formula  symmetry  case  method  result  measured
C8H6Se2  P21/c  at 3 GPa  r²SCAN+D3(BJ)  wavenumber of the lowest-lying optical phonon at the Brillouin zone centre (negative if imaginary) 49.96 1/cm  -
NbMnGaC  P-6m2  -  PET-OMat-S (machine-learned potential)  wavenumber of the lowest-lying optical phonon at the Brillouin zone centre (negative if imaginary) 84.50 1/cm  -
Ti4AuTl3  P4/mmm  -  GGA-PBEsol  wavenumber of the lowest-lying optical phonon at the Brillouin zone centre (negative if imaginary) 47.09 1/cm  -
V2N  P42/mnm  -  GFN1-xTB (tight binding)  wavenumber of the lowest-lying optical phonon at the Brillouin zone centre (negative if imaginary) -139.3 1/cm  -
BaSrGe4O6  Amm2  -  SevenNet-l3i5 (machine-learned potential)  wavenumber of the lowest-lying optical phonon at the Brillouin zone centre (negative if imaginary) 46.68 1/cm  -
Cs2UO2Cl4  C2/m  +1.5% biaxial strain in the (001) plane  GGA-PBEsol  wavenumber of the lowest-lying optical phonon at the Brillouin zone centre (negative if imaginary) 32.41 1/cm; average high-frequency dielectric constant 2.950; mean long-wavelength refractive index 1.718  unstrained Cs2UO2Cl4 (C2/m): refractive index 1.608 (at 589 nm, least principal value)
BaCo3O4  Cmmm  -  PET-OMat-S (machine-learned potential)  wavenumber of the lowest-lying optical phonon at the Brillouin zone centre (negative if imaginary) 65.58 1/cm  -
La2Cu4P3  I-4m2  -  HSE  wavenumber of the lowest-lying optical phonon at the Brillouin zone centre (negative if imaginary) -41.65 1/cm  -